DFT results

Formula; Space group; Method; Calculated direct gap E_g^dir [eV]
cubic CsPbCl3; Pm-3m; HSE06; 2.65